## Pt4Ag3 in I4/mmm
DFT (LDA) results
remark: doubtful: it includes the strain energy of another functional's geometry
energy of formation: 0.02 eV per atom

## ZnGeAs2 in Ama2, no. 40
DFT-r2SCAN results
density: 5.270 g/cm³
mean distance to the nearest neighbour: 2.423 Å
lattice constant a: 8.039 Å
lattice constant b: 8.011 Å
lattice constant c: 11.27 Å
experiment: ZnGeAs2 (chalcopyrite, I-42d): density 5.32 g/cm³

## AgCu4NiSn2 in Pm, -1% biaxial strain in the (010) plane
BLYP results
density of states within about 0.2 eV of the Fermi level: 0.368 states/eV per atom

## K3Cl2Br in P-3m1, no. 164
PET-OMAD-S+D3(BJ) (machine-learned potential) results
energy of formation: -2.07 eV per atom

## Be2SSe in I-42d, no. 122
TASK results
remark: doubtful
mean electron mass: 0.34 electron masses

## anticotunnite Mg2Ge, (001) in-plane biaxial strain of +1.6%, no out-of-plane cell relaxation
DFT-HSE06 results
theoretical band gap: 0.00 eV
experiment: unstrained Mg2Ge (antifluorite, Fm-3m): band gap 0.54 eV (298 K)

## HfNbCGe in P-3m1, no. 164
SOGGA results
theoretical band gap: 0.00 eV

## CuGeBiSe in R3m, no. 160
revTPSS results
density of states within about 0.2 eV of the Fermi level: 0.131 states/eV per atom

## EuAuZn2Ge in I4mm
DFT-PBEsol results
theoretical band gap: 0.00 eV

## ScB4Sb5 in I-4
mBJ results
mean electron mass: 0.88 electron masses

## GeSe2 in I-42d, no. 122, (001) in-plane biaxial strain of +2.4%, no out-of-plane cell relaxation
DFT-PBEsol results
hole mass (harmonic mean over directions): 0.424 m_e
energy relative to the unstrained cell: 2.109 meV/atom
mean in-plane stress, positive in tension: 0.726 GPa

## La2RhIn8 in P4/mmm, +2.25% shear strain between [001] and [110]
optB88-vdW results
density of states within about 0.4 eV of the Fermi level: 0.436 states/eV per atom

## TaHf2Se6 in C2/m, no. 12
rVV10 results
energy of formation: -1.06 eV per atom

## MgB4 in Pnma, no. 62, (100)-plane biaxial strain: +2.4%
SCAN+rVV10 results
mean electron mass: 0.43 electron masses

## Ti3CrTe6 in R-3, no. 148
DFT-r2SCAN results
density of states within about 0.2 eV of the Fermi level: 0.559 states/eV per atom
spin polarisation near the Fermi level: 83.21 %
shear modulus (Hill average): 28.56 GPa
Young's modulus (Hill average): 70.05 GPa
elastic constant C11: 88.79 GPa
elastic constant C12: 22.60 GPa

## MnAl2TiO6 in R3, no. 146, (0001)-plane biaxial strain: -1%
DFT-r2SCAN results
remark: not the ground state
net moment: 0.50 μB per atom

## RbBe4As3 in P4/mmm, no. 123
BEEF-vdW results
lowest optical phonon at the zone centre (negative if imaginary): 58.32 cm⁻¹

## Ni8As2P in C2/m, +1.6% biaxial strain in the (001) plane
r2SCAN+rVV10 results
volume: 11.4 Å³ per atom

## Fe3SnSe2 in P63/mmc, no. 194
r2SCAN+rVV10 results
energy of formation: 0.02 eV per atom

## C4H9N7 in P21/m, no. 11, P = 4 GPa
EV93 results
remark: doubtful
hole mass (harmonic mean over directions): 6.962 m_e

## ReNiSn in P-43m, no. 215, P = 15 GPa
PBEsol+DMFT results
theoretical band gap: 0.00 eV

## C14H12N2S4 in P-1, no. 2, P = 2 GPa
r2SCAN+D3(BJ) results
remark: doubtful
mean electron mass: 2.02 electron masses

## C4H15B11Br6Ge in P-1
rVV10 results
energy of formation: -0.34 eV per atom

## Hf2SnSSe5 in P3m1, no. 156, (0001)-plane biaxial strain: -2%
HSE06+D3 results
lattice constant a: 3.666 Å
lattice constant c: 19.10 Å
density: 6.739 g/cm³
mean distance to the nearest neighbour: 2.626 Å
shortest distance from Se to its first shell of neighbours: 2.645 Å
longest distance from Se to its first shell of neighbours: 2.660 Å